Computed values

r²SCAN predicts that Mg substituting for Ir at the Σ5 (310)[001] symmetric tilt grain boundary in CsCl-type IrAl (substituting on the most compressed Ir site, one solute atom per 0.85 nm²) (remark: not checked against measurements) has an E_seg relative to a substitutional site in bulk IrAl (negative if bound) of -0.02 eV. r2SCAN+rVV10 gives a surface O atom (bonded to Si, and to Sb of the adsorbate; accepting an H bond from O; 0.7 Å below the adsorbate-free surface's top heavy atom; one of 2 alike) beside the adsorbed product of the step O-H* + O-Sb(NMe2)2* → (O)2Sb(NMe2)* + HNMe2 (earlier: Sb(NMe2)3 binds at O-H and loses NMe2 as HNMe2) on amorphous SiO₂ surface at a coverage of 4.1 OH per nm² (0.69 nm⁻² coverage) (remark: one small patch, and a learned potential made the glass; the surface is metastable, as it has a lower form; the product may have lower forms) a bond distance R(O–Si) of 1.61 angstrom, a surface–adsorbate O–Sb bond length of 2.03 angstrom and a H···acceptor distance of the hydrogen bond accepted from O of 1.76 angstrom. HSE predicts that V_O + F near the Si₄O₅N₂/Si(001) interface (at a depth of 1.5 Å in amorphous Si₄O₅N₂ from interface 1) (remark: one site in one model; the passivant doesn't stay bonded at the defect; its rebonding leaves an atom further out short of a bond; not checked against measurements) has a F binding energy at fixed charge state q = 0 (free-atom reference, positive = bound) of 3.70 eV. CCSD(T)//ωB97X-D3(BJ) predicts that the protonolysis reaction Al(CH₃)₂Cl(g) + CH₃CH₂OH(g) → Al(CH₃CH₂O)(CH₃)₂(g) + HCl(g) has a molar reaction enthalpy Δ_rH at T = 298 K of 25.7 kJ mol⁻¹.